DFT results

Ba6InI5 [C2/m, No. 12] | r²SCAN+rVV10 | mean Bader charge (Ba): 1.20 e | mean Bader charge (In): -2.26 e | mean Bader charge (I): -0.99 e
KMn4(PO4)3 [Pnma, No. 62] | r²SCAN+U | electrons per atom (filled shells, O 2p): 5.1 | band centre from the valence band top (filled shells, O 2p): -4.31 eV
K3Y3SnS8 [R-3m] | r²SCAN+rVV10 shifted to the HSE06 gap | refractive index at long wavelengths: 2.20 | electronic permittivity: 4.83 | refractive index at 589 nm: 2.32 | birefringence at long wavelengths: 0.156 | birefringence at 589 nm: 0.154 | onset of direct absorption at 1 per μm: 1.84 eV
Tl3CoBr5 [I4/mcm, No. 140] | r²SCAN+U+rVV10 | mean spins with what they induce (Co): 3 μB
YbAu2In [Fm-3m, No. 225] | r2SCAN | states at the Fermi level per eV per atom of its element (Yb 5d): 0.54 | states at the Fermi level per eV per atom of its element (Yb 4f): 1.23 | states at the Fermi level per eV per atom of its element (Au 5d): 0.081 | states at the Fermi level per eV per atom of its element (In 5s): 0.044 | states at the Fermi level per eV per atom of its element (In 5p): 0.57
Fr3MnBr5 [I4/mcm, No. 140] | r²SCAN+U+rVV10 | electrons per atom (filled shells, Mn 3d): 5.2 | band centre from the valence band top (filled shells, Mn 3d): -2.92 eV | electrons per atom (filled shells, Br 4p): 5.7 | band centre from the valence band top (filled shells, Br 4p): -1.26 eV
VMo5Al2 [P-4m2, No. 115] | r2SCAN | reflectance (450 nm): 58 % | reflectance (550 nm): 59 % | reflectance (633 nm): 59 % | reflectance (650 nm): 59 %
ScRh4In3 [I4/mmm, No. 139] | r2SCAN | colour CIELAB (L*): 75 | colour CIELAB (a*): 0.00 | colour CIELAB (b*): 3 | colour CIELAB (C*): 3
C30H30Dy2N2O16 [P-1] | r²SCAN+rVV10 | elastic constant (C24): 0.1 GPa | elastic constant (C25): 3.4 GPa | elastic constant (C26): 10.8 GPa | elastic constant (C34): -2.7 GPa | elastic constant (C35): 1.9 GPa | elastic constant (C36): -12.1 GPa
Cu2PtTe6 [P-31m, No. 162] | r²SCAN+rVV10 | nearest neighbours (Pt–Te): 2.68 Å | nearest neighbours (Cu–Te): 2.70 Å
ScGaS2 [P6_3/mmc, No. 194] | r²SCAN shifted to the HSE06 gap | refractive index at 589 nm (across c): 3.11 | refractive index at 589 nm (along c): 3.35
K3EuGe2O7 [P6_3/mmc, No. 194] | r2SCAN | electron density of states mass: 3.1 m_e | effective density of conduction states at 300 K: 1.4e+20 per cm³ | distance to the next conduction band of its spin: 0.00 eV | distance to the conduction bottom of the other spin: 2.69 eV | hole mass: 19 m_e | hole density of states mass: 16 m_e
LiBiP2O7 [P2_1, No. 4] | r2SCAN | energy above hull: 24 meV/atom | cohesive energy: 5.01 eV/atom | density: 4.43 g/cm³ | formation energy with spin-orbit coupling: -2.183 eV/atom
Na2PaBr6 [P-31c, No. 163] | r²SCAN+rVV10 | field gradient Vzz (Br): 5.32 ×10²¹ V/m² | field gradient's asymmetry (Br): 0.20 | quadrupole coupling size (Br): 39.7 MHz | highest NQR line (Br): 20.0 MHz
ScTaRu2 [P4/mmm, No. 123] | r2SCAN | states at the Fermi level: 0.18 per eV per atom
CuAu-ordered Ga2SbAs [P-4m2] | r²SCAN+rVV10 | shear modulus: 39.9 GPa | Young's modulus: 99.1 GPa | Poisson ratio: 0.24 | density: 5.49 g/cm³ | hydrostatic bulk modulus: 63.7 GPa | universal anisotropy index: 0.42